Simulation summary

formula; symmetry; system; functional; remark; result; measured
rhombohedral LuTlPo2; R-3m, #166; (11-20) surface, 13.2 Å thick layer; r2SCAN; -; surface energy 0.4 J/m2; -
NiCu3; R-3m; -; LDA; -; density of states within about 0.4 eV of the Fermi level 0.635 states/eV per atom; -
tetragonal La5As4S; I4/mmm, #139; (110) surface, 6.1 Å thick layer; r²SCAN+D4; -; work function 2.6 eV; -
monoclinic BaCoSeSO8; Cm, #8; -; TM; doubtful: it includes the strain energy of another functional's geometry; energy of formation -1.5 eV/atom; -
orthorhombic CoNiB; Fdd2, #43; (010) surface, 6.9 Å thick layer; LDA; -; density of states within about 0.2 eV of the Fermi level 1.034 states/eV per atom; -
HfPt2S6; R-3; sheet, 3 layers; optB88-vdW; -; theoretical smallest direct gap 1.497 eV; -
monoclinic CaNbSi2O7; C2, #5; Va(O)× center (site 2 of 4), 33-atom host supercell; HSE06; -; density of states within about 0.4 eV of the Fermi level 0.192 states/eV per atom; -
cubic Sc4C3; I-43d, #220; Ag(Sc) center, 1/16 substitution; HSE06; -; "theoretical widest gap near the Fermi level 0.987 eV; theoretical gap between filled and empty levels 0.000 eV"; -
trigonal SrLaPd2As2; P-3m1, #164; (11-20) surface, 8.6 Å thick layer; HSE06; -; work function 4.0 eV; -
monoclinic Pt2AuAg8; C2/m, #12; (001) surface, 18.3 Å thick layer; HSEsol; -; work function 4.5 eV; -
rhombohedral CaPtF6; R-3, #148; -; N12; -; "theoretical widest gap near the Fermi level 2.673 eV; theoretical gap between filled and empty levels 2.673 eV"; -
rhombohedral CuBiS2; R-3m, #166; -; r2SCAN; -; theoretical band gap 1.0 eV; CuBiS2 (Pnma): band gap 1.65 eV (approximate value)
monoclinic La2Pt8Cu2AlGa3; Pm, #6; -; r2SCAN; -; "density of states within about 0.4 eV of the Fermi level 0.396 states/eV per atom; energy of mixing from LaPt4CuAl2 and LaPt4CuGa2 in the R-3m structure -0.754 meV/atom"; -
MgZn2O3; C2221; (110) surface, 12.9 Å film; PBEsol; -; ionization energy 6.1 eV; -
tetragonal HoFe2B2; I4/mmm, #139; (100) surface, 3.6 Å thick layer; MACE-MPA-0 (machine-learned potential); -; surface energy 2.1 J/m2; -
rhombohedral AsP; R-3m, #166; -; r²SCAN+D3(BJ); -; volume 20 Å³/atom; -